{"compound": "gas-phase dissociation SiMe3(acac) → SiMe3 + acac", "system": "acac: acetylacetonato", "method": "PBE0-D3(BJ)//ωB97X-D3(BJ)", "remark": "not checked against measurements", "bond dissociation energy at 0 K [eV]": 4.02}
{"compound": "amorphous SiO₂ layer on beta-Ga₂O₃(-201)", "system": "Ga atom (bonded to 5 O at 1.82 to 2.16 Å; 0.4 Å into the β-Ga2O3 from the interface) in a stack", "method": "HSE06 ΔSCF", "remark": "atoms' shifts narrowly missed their lab check; one small model of the interface", "core-level Ga 2p binding-energy shift (relative to the mean line inside the β-Ga2O3) [eV]": -0.51}
{"compound": "gallium zinc oxide (amorphous, 1 Ga per 2 Zn)", "system": "Zn atom (bonded to 4 O; 2.49 Å from the defect) at interstitial H (charge -1; as a hydroxyl; nearest metals Zn at 2.4 Å, Ga at 2.5 Å, Zn at 2.5 Å, Zn at 2.5 Å and Ga at 3.0 Å)", "method": "DFT-r2SCAN", "remark": "such values missed their lab check; a learned potential made the glass; metals trap two of the electrons, and in HSE06 such forms are almost never as stable as charge +1", "quadrupole coupling C_Q of ⁶⁷Zn [MHz]": 21.7, "field-gradient asymmetry η": 0.53}
{"compound": "V_O near the interface of SiO₂ on Si₀.₇₅Ge₀.₂₅(001), Si₀.₇₅Ge₀.₂₅ lattice-matched in plane to Si", "system": "2.0 Å into the amorphous SiO2 from interface 1, total charge 0, reaction: Si-Si + H2 → Si-H + H-Si", "method": "DFT-HSE06", "remark": "one path at one site in one model; may include a change elsewhere in the stack; the reactants have a lower arrangement; not checked against measurements", "forward barrier [eV]": 1.83, "reaction energy (final less initial state) [eV]": -0.65}
{"compound": "amorphous InGaZnO₄ cooled from the melt at 3 K/ps", "system": "O atom (bonded to 1 In, 1 Ga and 1 Zn; 2.95 Å from the defect) at interstitial H (charge -1; as H on metal; nearest metals Zn at 1.5 Å, Ga at 2.5 Å, Ga at 2.7 Å, In at 2.9 Å and Ga at 3.0 Å)", "method": "HSE06 on r2SCAN geometries", "remark": "such values missed their lab check; a learned potential made the glass; usually not the lowest form at this charge; includes a lasting rearrangement of the glass", "quadrupole coupling C_Q of ¹⁷O [MHz]": 5.51}
{"compound": "clean (110) facet of Mo", "system": "MoCl5 adsorbed on a full inhibitor layer of HCOOH (bound by HCOOH → CHO2* + ½ H2; 7.2 per nm²), less one molecule per cell,, 1.54 nm² supercell", "method": "transition-state theory on r2SCAN+rVV10", "remark": "not checked against measurements; with estimated vibrations", "Arrhenius activation energy of molecular desorption (400 °C) [eV]": 2.65, "log10 of the prefactor of molecular desorption in s⁻¹ (400 °C)": 18.1, "log10 of the rate constant of molecular desorption in s⁻¹ (250 °C)": -7.5, "log10 of the rate constant of molecular desorption in s⁻¹ (400 °C)": -1.8, "log10 of the rate constant of molecular desorption in s⁻¹ (550 °C)": 1.8}
{"compound": "interstitial phosphorus impurity at the Σ9 (114)[1-10] symmetric tilt grain boundary in body-centred cubic tungsten", "system": "0 K tensile test normal to the grain boundary with no lateral cell relaxation, one P atom for every 0.21 nm² of boundary, 34-site bicrystal model measuring 4.5 Å in its narrowest direction with a boundary every 13 Å, original gauge length for strain taken as the clean bicrystal's length", "method": "DFT-r2SCAN", "distance between the W-W neighbours that the load stretches most (at the highest stress) [Å]": 3.75, "radius of the largest void, to the nearest nucleus (at the highest stress) [Å]": 2.6, "largest lateral slip between neighbouring atoms (at the highest stress) [Å]": 0.9}
{"compound": "MgO", "space_group": "Fm-3m", "system": "Pt on Mg's site", "method": "DD-RSH-CAM", "distance from the Pt atom to its nearest neighbour, O (charge -1) [Å]": 2.25, "displacement of the Pt atom from the lattice site (charge -1) [Å]": 0.00, "distance from the Pt atom to its nearest neighbour, O (charge -2) [Å]": 2.01, "displacement of the Pt atom from the lattice site (charge -2) [Å]": 0.92}